DFT results

| Formula | Symmetry | System | Functional | Remark | Result |
|---|---|---|---|---|---|
| trigonal ordered Cd$_{0.5}$Zn$_{0.5}$S | P3m1, #156 | ordering with P3m1 symmetry, 38% of pairs unlike | SevenNet-0 (machine-learned potential) | - | relative energy vs. the P3m1 ordering with 25% heteroatomic pairs -0.578 meV atom⁻¹ |
| monoclinic ordered CoAuIn$_{1.5}$Al$_{1.5}$ | Pm, #6 | biaxially strained by +2.4% in the (001) plane | DFT-PBE | doubtful | longest Al–X distance (X = first-shell neighbor) 3.009 Å |
| orthorhombic IrWO$_4$ | Cmmm, #65 | uniaxial strain ∥ [010]: -2.4%, transverse dimensions constant | optB88-vdW | - | density of states N(E) averaged over approximately E$_F$ ± 0.2 eV 0.290 states/eV per atom; total energy per atom referenced to zero strain 11.36 meV atom⁻¹; uniaxial stress (+ tensile, − compressive) -13.30 GPa |
| AgCuAl | R3m | on the lattice of AgCuIn | DFT (LDA) | doubtful | density of states N(E) averaged over approximately E$_F$ ± 0.2 eV 0.333 states/eV per atom |